Calculated properties

Task: estimate the PBEsol on r2SCAN geometries result for interstitial He at the intrinsic stacking fault on (111) in GaSb [F-43m] (charge 0) (remark: not checked against measurements).
Answer: segregation energy (on the lowest site in the fault, negative if bound) -0.121 eV

Task: estimate the RPBE on r2SCAN geometries result for Cd_Mo at the unstable stacking fault along the 1/2[1-11] slip path on (110) in molybdenum [Im-3m, #229] (remark: not checked against measurements).
Answer: segregation energy (on the site nearest the fault plane, negative if bound) -0.692 eV

Task: estimate the PBEsol on r2SCAN geometries result for Rh on Ru's site at the coherent twin boundary on (111) in Ru [Fm-3m] (remark: not checked against measurements).
Answer: segregation energy (on the site nearest the fault plane, negative if bound) 0.139 eV and segregation energy (on the lowest site near the fault, negative if bound) -0.025 eV

Q: What does PBEsol on r2SCAN geometries give for substitutional Cu solute on the Ir site at a coherent (111) twin boundary in iridium [Fm-3m, #225] (remark: not checked against measurements)?
A: The segregation energy (on the site nearest the fault plane, negative if bound) is -0.186 eV.